First-principles data

formula	space group	method	spectral reflectance R(λ) at 450 nm [%]	spectral reflectance R(λ) at 550 nm [%]	spectral reflectance R(λ) at 633 nm [%]	spectral reflectance R(λ) at 650 nm [%]
Rh12Ca2Si7	P-3	r²SCAN	51	55	57	58
Zn2HfGe	P4/mmm	r²SCAN	60	54	53	53
Au6MgBa2Si	R-3m	r²SCAN	54	51	57	59
Au3AgLa4	Pmm2	r²SCAN	42	58	65	65
RhCaBN	P4/nmm	r²SCAN	50	49	56	58
AgS2	P2/c	r²SCAN	19	16	41	43
Mg6YSr	Amm2	r²SCAN	60	68	73	73
Ga4Pd8La	I4/mmm	r²SCAN	54	54	58	58
Cu4PdNb	F-43m	r²SCAN	54	55	51	52
SnYGe	Cmcm	r²SCAN	47	50	55	55
AlIr6Sc5	Immm	r²SCAN	35	53	60	61
Ga2PtIrCa	P4/nmm	r²SCAN	58	61	60	59
ZnAuCaSi2	I-4m2	r²SCAN	48	43	43	43
AuIr2La2	Immm	r²SCAN	47	46	46	48
Ga4Pd2Mg3	C2/m	r²SCAN	68	65	64	64
AgInSn	Ima2	r²SCAN	76	80	80	80
Ru2TbSi2	I4/mmm	r²SCAN	37	46	47	46
SnSc5S4	I4/m	r²SCAN	39	40	36	35
PtNiY2	P21/m	r²SCAN	48	54	54	54
Zn2Pd3Mg	P4/mmm	r²SCAN	51	57	63	65
half-Heusler PtYbSb	-	r²SCAN	43	39	32	30
PtRhSr	Imma	r²SCAN	53	65	65	66
BaGa2Si2	Cmcm	r²SCAN	57	56	50	49
Cr3Nb2B4	P21/c	r²SCAN	48	50	52	53